Simulation summary

According to vdW-DF3-opt1, the (001) surface of RuRhTe4 [P21/c] (12.8 Å film) (remark: doubtful: it includes the strain energy of another functional's geometry) has a surface energy γ of 0.87 J/m^2. At the EAM (force field) level, the (100) TiMo6 surface [No. 69] (slab thickness = 7.8 Å) shows a surface energy γ of 2.34 J/m^2. At the mBEEF level, the (10-10) RhZn2Al6 surface [No. 189] (slab thickness = 18.4 Å) (remark: doubtful: it includes the strain energy of another functional's geometry) shows a surface energy γ of 0.94 J/m^2. At the hybrid DFT (HSE06) level, the (11-20) ZnInAsTe surface [No. 160] (slab thickness = 4.3 Å) shows a surface energy γ of 0.33 J/m^2. At the hybrid DFT (HSE06) level, the (001) Zr5Se4 surface [No. 87] (slab thickness = 3.6 Å) (remark: doubtful: it includes the strain energy of another functional's geometry) shows a surface energy γ of 1.22 J/m^2. According to WC, the (100) ordered InAs0.2Sb0.8 surface [No. 82] (slab thickness = 15.2 Å) (remark: doubtful: it includes the strain energy of another functional's geometry) has a surface energy γ of 0.59 J/m^2. According to PET-OMAD-S (machine-learned potential), the (10-10) YCuPb surface [No. 186] (slab thickness = 7.9 Å) has a surface energy γ of 1.37 J/m^2. At the MS-B86bl level, the (010) surface of Cu2SnTe3 [Imm2] (6.4 Å film) (remark: doubtful: it includes the strain energy of another functional's geometry) shows a surface energy γ of 0.21 J/m^2. At the r²SCAN+rVV10 level, the (11-20) ordered Hg0.4Zn0.6Se0.6Te0.4 surface [No. 160] (slab thickness = 4.2 Å) (remark: doubtful: it includes the strain energy of another functional's geometry) shows a surface energy γ of 0.28 J/m^2. According to MACE-MPA-0 (machine-learned potential), the (10-10) LiRhS2 surface [No. 164] (slab thickness = 6.2 Å) has a surface energy γ of 0.79 J/m^2. At the DFT (r2SCAN) level, the (001) Zr3Se4 surface [No. 12] (slab thickness = 11.8 Å) shows a surface energy γ of 1.28 J/m^2. At the DFT-PBEsol level, the (110) YAuAgIn surface [No. 216] (slab thickness = 7.3 Å) shows a surface energy γ of 1.13 J/m^2. According to hybrid DFT (HSE06), the (001) Mg8PdAu2 surface [No. 71] (slab thickness = 6.2 Å) (remark: doubtful: it includes the strain energy of another functional's geometry) has a surface energy γ of 0.91 J/m^2. At the hybrid DFT (HSE06) level, the (10-10) HfPo surface [No. 194] (slab thickness = 12.8 Å) (remark: doubtful: it includes the strain energy of another functional's geometry) shows a surface energy γ of 0.03 J/m^2. At the optB88-vdW level, the (100) BaSr8Ca4 surface [No. 87] (slab thickness = 22.1 Å) (remark: doubtful: it includes the strain energy of another functional's geometry) shows a surface energy γ of 0.47 J/m^2. At the WC level, the (010) Mg8Au3Bi2 surface [No. 65] (slab thickness = 7.3 Å) (remark: doubtful: it includes the strain energy of another functional's geometry) shows a surface energy γ of 0.70 J/m^2. At the rev-vdW-DF2 level, the (010) IrRh surface [No. 59] (slab thickness = 11.4 Å) (remark: doubtful: it includes the strain energy of another functional's geometry) shows a surface energy γ of 3.06 J/m^2. According to LDA+U, the (10-10) surface of SrNiO3 [P63mc] (18.5 Å film) (remark: doubtful: it includes the strain energy of another functional's geometry) has a surface energy γ of 0.91 J/m^2. At the hybrid DFT (HSE06) level, the (010) TaAu5 surface [No. 38] (slab thickness = 4.2 Å) (remark: doubtful: it includes the strain energy of another functional's geometry) shows a surface energy γ of 1.21 J/m^2. According to SevenNet-0 (machine-learned potential), the (110) Au8Ag3In2 surface [No. 65] (slab thickness = 14.0 Å) has a surface energy γ of 0.61 J/m^2. According to BLYP, the (10-10) ZrPo surface [No. 194] (slab thickness = 9.8 Å) (remark: doubtful: it includes the strain energy of another functional's geometry) has a surface energy γ of 0.33 J/m^2. At the PET-MAD-S 1.6 (machine-learned potential) level, the (10-10) HgBi2 surface [No. 164] (slab thickness = 7.8 Å) shows a surface energy γ of 0.44 J/m^2. At the PET-OMat-S (machine-learned potential) level, the (110) Ta5Mn4Fe surface [No. 123] (slab thickness = 6.4 Å) shows a surface energy γ of 2.67 J/m^2. According to MS-PBEl, the (11-20) ordered Ga0.25Al0.75As0.75Sb0.25 surface [No. 156] (slab thickness = 10.2 Å) (remark: doubtful: it includes the strain energy of another functional's geometry) has a surface energy γ of 0.53 J/m^2.